| Compound | Symmetry | Case | Functional | Sn IS vs. CaSnO3 or SnO2 [mm/s] | tin quadrupole splitting Δ [mm/s] | zz component of the Sn electric-field-gradient tensor in its principal axis system [×10²¹ V/m²] | EFG asymmetry parameter η at the Sn site |
|---|---|---|---|---|---|---|---|
| monoclinic CsCeSnSe4 | P21/m | Sn-119 Moessbauer spectrometry | r2SCAN+rVV10 | 1.46 | 0.39 | -4.16 | 0.88 |